* (110) InZnY2 surface (space group P4/mmm), slab thickness = 7.6 Å: r2SCAN+SOC surface energy γ 1.07 J/m^2
* TiNb (space group I4/mmm), (110) surface, 4.9 Å film: r2SCAN surface energy γ 1.99 J/m^2
* (001) RhAsTe surface (space group P2_13), slab thickness = 15.4 Å: LDA (remark: doubtful: it includes the strain energy of another functional's geometry) surface energy γ 1.15 J/m^2
* (100) CuYAs2 surface (space group I4/mmm), slab thickness = 3.9 Å: SevenNet-l3i5 (machine-learned potential) surface energy γ 0.86 J/m^2
* TiPdSi (space group P-62m), (10-10) surface, 14.7 Å film: PET-MAD-S 1.6 (machine-learned potential) surface energy γ 2.20 J/m^2
* (11-20) Mo3Ta4 surface (space group R3m), slab thickness = 4.5 Å: SevenNet-0 (machine-learned potential) surface energy γ 2.35 J/m^2
* Li2MgTiO4 (space group I-4m2), (100) surface, 8.1 Å film: r2SCAN+D3(BJ)-ATM surface energy γ 0.94 J/m^2
* (010) TiNiSi-type PtTiGe surface, slab thickness = 3.9 Å: r2SCAN+SOC (remark: doubtful: it includes the strain energy of another functional's geometry) surface energy γ 1.75 J/m^2
* (10-10) Sn2Pd6Si surface (space group P-62m), slab thickness = 18.0 Å: vdW-DF-cx (remark: doubtful: it includes the strain energy of another functional's geometry) surface energy γ 1.57 J/m^2
* (100) BiNbZr3 surface (space group C2/m), slab thickness = 10.9 Å: r2SCAN surface energy γ 1.66 J/m^2
* (001) pyrite-type GeN2 surface, slab thickness = 9.4 Å: N12 surface energy γ 1.65 J/m^2
* (100) CuNi2Co surface (space group I4/mmm), slab thickness = 3.5 Å: SevenNet-l3i5 (machine-learned potential) surface energy γ 1.88 J/m^2
* (110) MoZr2Mg surface (space group P4/mmm), slab thickness = 7.2 Å: r2SCAN surface energy γ 1.74 J/m^2
* (001) Mo2WNbC2 surface (space group P2_1), slab thickness = 18.2 Å: SOGGA (remark: doubtful: it includes the strain energy of another functional's geometry) surface energy γ 3.69 J/m^2
* (110) ZnRh4Hf5 surface (space group P4/mmm), slab thickness = 9.3 Å: PBEsol surface energy γ 1.76 J/m^2
* (010) AgAu3Sr2 surface (space group Cm), slab thickness = 4.7 Å: PBEsol surface energy γ 0.89 J/m^2
* (110) lead metastannate surface (space group C2/m), slab thickness = 12.7 Å: PBEsol surface energy γ 0.61 J/m^2
* Rh2O3(II)-type Fe2O3 (space group Pbcn), (100) surface, 6.9 Å film: LDA (remark: doubtful: it includes the strain energy of another functional's geometry) surface energy γ 0.68 J/m^2; vs expt.: Fe2O3 (haematite, R-3c): mean surface energy 1.357 J/m² (surface free energy in vacuo)
* (0001) In3Au2 surface (space group P6_3/mmc), slab thickness = 19.9 Å: WC (remark: doubtful: it includes the strain energy of another functional's geometry) surface energy γ 0.75 J/m^2
* (010) AuCoHf2 surface (space group P2_1/m), slab thickness = 6.2 Å: PBEsol surface energy γ 2.16 J/m^2
* (010) Sc2S2Te surface (space group Immm), slab thickness = 12.6 Å: MACE-MPA-0 (machine-learned potential) surface energy γ 0.31 J/m^2
* (001) AuPd3Fe surface (space group C2/c), slab thickness = 4.5 Å: EAM (force field) surface energy γ 1.44 J/m^2
* (101) Ga4V2Hf surface (space group I4/mmm), slab thickness = 4.0 Å: PBEsol surface energy γ 1.63 J/m^2
* Mg2LaSnGe (space group I4mm), (100) surface, 8.8 Å film: PBEsol surface energy γ 1.09 J/m^2